| Formula | Symmetry | System | Functional | Mean atomic volume [A^3/atom] |
|---|---|---|---|---|
| NbGa3B2 | P-1, no. 2 | - | r2SCAN | 14.4 |
| Mn2CoZn | Fm-3m, no. 225 | - | r2SCAN | 12.9 |
| In2SbTe2 | Cm | - | r²SCAN+rVV10 | 36.6 |
| TiSnSe3 | Pnma, no. 62 | - | rev-vdW-DF2 | 24.4 |
| AuNbSbTe4 | R3m | - | r²SCAN+rVV10 | 28.0 |
| Mn4IrPd3 | P4mm | - | r2SCAN | 14.5 |
| Cu5Ge2Sb5 | P3, no. 143 | NSP calculation | r²SCAN+rVV10 | 21.5 |
| Cd3InCr8AsSe3S12 | Pm, no. 6 | - | r2SCAN | 20.2 |
| K2PtAs2 | Cmcm | - | r2SCAN | 28.1 |
| Au2ZrTiO5 | P-1, no. 2 | - | r²SCAN+U | 14.0 |
| HfV2O5 | C2/c | - | r²SCAN+U | 11.3 |
| SrGePN3 | Cmc21 | - | r²SCAN+rVV10 | 14.9 |
| Cr4O7 | P-1, no. 2 | - | r2SCAN | 9.7 |
| Ge2SeS | P3m1, no. 156 | - | rev-vdW-DF2 | 24.8 |
| RuO3 | Pm-3m, no. 221 | - | r²SCAN+rVV10 | 12.8 |
| HfAlC | P4/nmm | - | r2SCAN | 13.7 |
| Cu4MgRh3O8 | R-3m, no. 166 | - | r2SCAN | 11.5 |
| LaW2N3 | Cmmm, no. 65 | - | r2SCAN | 13.3 |
| Ag2AlO(BO3) | P2_1/c, no. 14 | - | r2SCAN | 13.1 |
| Cr4Ti5Si3O20 | P1, no. 1 | - | r²SCAN+U | 10.7 |
| CoPd2Te2 | Ibam | - | PBEsol | 17.7 |
| MnGaB | I4/mmm, no. 139 | - | r2SCAN | 11.6 |
| Mg2Ga2O5 | Pbam, no. 55 | - | r2SCAN | 9.5 |
| Ga2O | Pca2_1, no. 29 | - | r2SCAN | 15.6 |
| RbLiCl2 | P3121 | - | PBE0 | 29.8 |
| InSnBSe5 | P3 | - | r²SCAN+rVV10 | 24.5 |
| PtInS4 | P3, no. 143 | - | r²SCAN+rVV10 | 22.6 |
| Ni2WO5 | P-1, no. 2 | - | r²SCAN+rVV10 | 10.3 |
| Ti3Sb4 | C2/m, no. 12 | - | r²SCAN+rVV10 | 23.6 |
| BaLaO2 | P6_3/mmc, no. 194 | - | r2SCAN | 19.6 |
| Ni3SiO5 | P-1, no. 2 | - | r²SCAN+U | 9.4 |
| ZnCo2HfO6 | R3 | - | r²SCAN+U | 10.0 |